Calculated properties

LiScRhSb in F-43m, Ni substituting for Rh, 1 in 8
functional: SevenNet-0 (machine-learned potential)
substitution energy E_sub: 0.7 eV

La2AuCu4Si3 in C222, indium at the silicon position (4-fold site), 1 in 9
functional: r²SCAN
substitution energy E_sub: 0.0 eV

niggliite (PtSn), arsenic at the tin position, 1 in 24
functional: r2SCAN+SOC
remark: doubtful: it includes the strain energy of another functional's geometry
substitution energy E_sub: 0.9 eV

ScPd5As in P4/mmm, silicon at the arsenic position, 1 in 4
functional: r2SCAN-L
remark: doubtful: it includes the strain energy of another functional's geometry
substitution energy E_sub: -0.7 eV

Sc3AlO in Pm-3m, germanium at the aluminum position, 1 in 8
functional: PET-MAD-S 1.6 (machine-learned potential)
substitution energy E_sub: -0.4 eV

Cu6ZnO8 in I4/mmm, selenium at the oxygen position, 1 in 16
functional: SevenNet-0 (machine-learned potential)
substitution energy E_sub: 2.1 eV

TiPt2Se3Te3 in P3m1, phosphorus at the tellurium position (site 1 of 3), 1 in 12
functional: PET-OMat-S (machine-learned potential)
remark: doubtful: it includes the strain energy of another functional's geometry
substitution energy E_sub: 0.6 eV

ZrTi2NiSi4 in Pm, vanadium at the zirconium position, 1 in 4
functional: HSE
remark: doubtful: it includes the strain energy of another functional's geometry
substitution energy E_sub: 1.3 eV

Cs3FeBr5 in I4/mcm, tellurium at the bromine position (next to 1 Fe), 1 in 20
functional: PET-OMat-S (machine-learned potential)
substitution energy E_sub: 1.7 eV

Be12Au in I4/mmm, cadmium at the gold position, 1 in 4
functional: AM05
remark: doubtful: it includes the strain energy of another functional's geometry
substitution energy E_sub: 1.4 eV

Cu2HgSiS4 in Pmn21, Re substituting for Hg, 1 in 4
functional: GGA-PBEsol
remark: doubtful: the cell isn't fully relaxed
substitution energy E_sub: 3.1 eV

In5GaP5As in Cm, Te substituting for P (site 5 of 5), 1 in 15
functional: GGA-PBEsol
remark: doubtful
substitution energy E_sub: 0.5 eV

BaGa2Se4 in Cccm, iodine at the selenium position (site 1 of 2), 1 in 16
functional: r²SCAN
substitution energy E_sub: 1.6 eV

Ga2S2Se in I41md, mercury at the gallium position, 1 in 12
functional: LDA
remark: doubtful: it includes the strain energy of another functional's geometry
substitution energy E_sub: 2.3 eV

Hf3N2O3 in Cmc21, sulfur at the nitrogen position (3-fold site), 1 in 8
functional: LDA
remark: doubtful: it includes the strain energy of another functional's geometry
substitution energy E_sub: 2.3 eV

La3Pd2NiSn3 in P31m, gallium at the tin position, 1 in 9
functional: N12
remark: doubtful: it includes the strain energy of another functional's geometry
substitution energy E_sub: 0.4 eV

Hf4Co7Ge6 in Im-3m, tin at the cobalt position (6-fold site), 1 in 14
functional: r²SCAN
substitution energy E_sub: 4.0 eV

TiTaNb6 in Amm2, zirconium at the niobium position (site 2 of 4), 1 in 24
functional: HSE
substitution energy E_sub: 0.5 eV

zircon-type LuVO4 in I41/amd, La substituting for Lu, 1 in 6
functional: GGA-PBEsol
substitution energy E_sub: 0.2 eV

L12 titanium trialuminide in Pm-3m, zirconium at the titanium position, 1 in 8
functional: LDA
remark: doubtful: it includes the strain energy of another functional's geometry
substitution energy E_sub: -0.2 eV

CoAl6Si2 in P31m, germanium at the silicon position, 1 in 12
functional: rMS-RPBEl
remark: doubtful: it includes the strain energy of another functional's geometry
substitution energy E_sub: -0.1 eV

Ag2Cu7 in R-3, platinum at the copper position (next to 6 Ag and 6 Cu), 1 in 28
functional: HSE
remark: doubtful: it includes the strain energy of another functional's geometry
substitution energy E_sub: -0.5 eV

KCNSe in P21/c, cesium at the potassium position, 1 in 8
functional: r2SCAN+D3(BJ)
remark: doubtful: the cell isn't fully relaxed
substitution energy E_sub: 0.0 eV

Cd2Hg2STe3 in Pmm2, selenium at the tellurium position (site 1 of 3), 1 in 12
functional: HSE
remark: doubtful: it includes the strain energy of another functional's geometry
substitution energy E_sub: -0.2 eV

YScN2 in Pmm2, Si substituting for N (site 6 of 8), 1 in 16
functional: SOGGA
substitution energy E_sub: 6.5 eV

6R-tantalum disulfide, nitrogen at the sulfur position (site 1 of 4), 1 in 16
functional: r2SCAN+D3(BJ)
remark: doubtful: the cells may differ in a second way, such as a distortion that only some of them made, so their differences needn't come from the stated change
substitution energy E_sub: 0.5 eV

tungsten diarsenide (WAs2) in C2/m, niobium at the tungsten position, 1 in 12
functional: GGA-PBEsol
substitution energy E_sub: -1.4 eV

keatite (silica), iridium at the silicon position (site 1 of 2), 1 in 12
functional: LDA
remark: doubtful: it includes the strain energy of another functional's geometry
substitution energy E_sub: 10.3 eV

pyrite-type GeN2, oxygen at the nitrogen position, 1 in 16
functional: MACE-MPA-0 (machine-learned potential)
substitution energy E_sub: -2.8 eV

Hf2PtAl2 in P4/mbm, zinc at the aluminum position, 1 in 16
functional: MACE-MPA-0 (machine-learned potential)
substitution energy E_sub: 0.3 eV

Hf5TiN6 in P-6m2, tin at the titanium position, 1 in 4
functional: GGA-PBEsol
substitution energy E_sub: 6.4 eV

MnP4 in Cc, Fe substituting for Mn (site 2 of 2), 1 in 8
functional: WC
remark: doubtful: it includes the strain energy of another functional's geometry
substitution energy E_sub: 0.5 eV